DFT results

Calculations on the reaction Hthd → thd* + H* (by O-H scission; Hthd = 2,2,6,6-tetramethyl-3,5-heptanedione (enol)) on bare Ru(0001) (1.57 nm² cell) with r2SCAN+rVV10 yield a Bader charge of the reacting H atom at the transition state of 0.14 e.

With r2SCAN+rVV10, we obtain for the reaction O-H* + RuO4 → O-RuO3(OH)* at a full inhibitor layer of benzotriazole (bound by benzotriazole + OH* → C6H4N3* + H2O; 2.1 per nm²) on amorphous SiO$_2$ surface bearing 4.1 OH groups per nm² (A = 1.45 nm² per cell) (remark: one patch of a glass that a learned potential made; the slab has a lower form) a Bader charge of the reacting H atom at the transition state of 0.64 e and a Bader charge of the reacting Ru atom at the transition state of 2.37 e.

With r2SCAN+rVV10, we obtain for the reaction O-H* + MoO2Cl2 → O-MoO2Cl* + HCl at a full inhibitor layer of trimethoxy(propyl)silane (bound by Si(nPr)(OMe)3 + H* → SiC5H13O2* + CH4O; 2.0 per nm²), less one molecule per cell, on amorphous TiO$_2$ surface bearing 4.1 OH groups per nm² (A = 1.46 nm² per cell) (remark: one patch of a glass that a learned potential made) a Bader charge of the reacting H atom at the transition state of 0.48 e, a Bader charge of the reacting Mo atom at the transition state of 2.62 e and a Bader charge of the reacting Cl atom at the transition state of -0.55 e.

Calculations on the reaction O-H* + ZrCp(NMe2)3 → O-Zr(C5H5)(NMe2)2* + HNMe2 (first ligand exchange) on hydroxylated ZrO$_2$ (monoclinic) (001), 7.5 bridging OH/nm^2 (A = 1.07 nm² per surface cell) with r2SCAN+rVV10 yield a Bader charge of the reacting H atom at the transition state of 0.56 e, a Bader charge of the reacting Zr atom at the transition state of 2.38 e and a Bader charge of the reacting N atom at the transition state of -1.21 e.

Calculations on the reaction N-H* + Hf(OiPr)4 → N-Hf(OiPr)3* + iPrOH (Hf(OiPr)4 = tetraisopropoxohafnium) on β-Si$_3$N$_4$(0001) with 6.0 OH/nm² and 6.0 NH/nm² (A = 1.50 nm² per cell) with r2SCAN+rVV10 (remark: the slab has a lower form) yield a Bader charge of the reacting H atom at the transition state of 0.63 e, a Bader charge of the reacting Hf atom at the transition state of 2.71 e and a Bader charge of the reacting O atom at the transition state of -1.25 e.

With r2SCAN+rVV10, we obtain for the reaction O-H* + Hf(OtBu)4 → O-Hf(OtBu)3* + tBuOH (Hf(OtBu)4 = tetrakis(tert-butoxo)hafnium) at a full inhibitor layer of butanethiol (bound by BuSH + OH* → C4H9S* + H2O; 3.3 per nm²) on amorphous HfO2 with 6.7 OH per nm² (1.19 nm² cell) (remark: a surface atom is drawn up, over an unknown barrier; an unconfirmed saddle; one patch of a glass that a learned potential made) a Bader charge of the reacting H atom at the transition state of 0.62 e and a Bader charge of the reacting Hf atom at the transition state of 2.66 e.

With r2SCAN+rVV10, we obtain for the reaction O-H* + Zr(NMe2)4 → O-Zr(NMe2)3* + HNMe2 (first ligand exchange) on amorphous Ta2O5 with 4.7 OH per nm² (1.27 nm² cell) (remark: one patch of a glass that a learned potential made) a Bader charge of the reacting H atom at the transition state of 0.60 e, a Bader charge of the reacting Zr atom at the transition state of 2.43 e and a Bader charge of the reacting N atom at the transition state of -1.21 e.

With r2SCAN+rVV10, we obtain for the reaction [C4H9O3P]H* + Ru(EtCp)2 → [C4H9O3P]Ru(EtCp)* + EtCpH (Ru(EtCp)2 = bis(ethylcyclopentadienyl)ruthenium) at a full inhibitor layer of butylphosphonic acid (bound by BuPO3H2 + OH* → PC4H10O3* + H2O; 5.4 per nm²), less one molecule per cell, on amorphous Al$_2$O$_3$ surface bearing 7.2 OH groups per nm² (A = 1.11 nm² per cell) (remark: one patch of a glass that a learned potential made; the reference layer relaxed to a lower form; the slab has a lower form) a Bader charge of the reacting H atom at the transition state of 0.44 e, a Bader charge of the reacting Ru atom at the transition state of 0.81 e and a Bader charge of the reacting C atom at the transition state of -0.18 e.

Calculations on the reaction OH* + Hacac → acac* + H2O (Hacac = acetylacetone (enol)) on O-covered TiN(111) (1 ML O in the sites the next N layer would occupy), 1/3 of the O carrying H (A = 0.93 nm² per cell) with r2SCAN+rVV10 yield a Bader charge of the reacting H atom at the transition state of 0.64 e.

Calculations on the reaction O-H* + HfCl4 → O-HfCl3* + HCl at a full inhibitor layer of (dimethylamino)trimethylsilane (bound by SiMe3(NMe2) + H* → SiC3H9* + C2H7N; 2.5 per nm²) on disordered RuO$_2$/Ru(0001) with 3.8 OH nm⁻², a stand-in for ruthenium's native oxide (A = 1.57 nm² per cell) with r2SCAN+rVV10 (remark: one patch of a glass that a learned potential made; other bonds change too; the inhibitors move aside, over an unknown barrier) yield a Bader charge of the reacting H atom at the transition state of 0.43 e, a Bader charge of the reacting Hf atom at the transition state of 2.57 e and a Bader charge of the reacting Cl atom at the transition state of -0.41 e.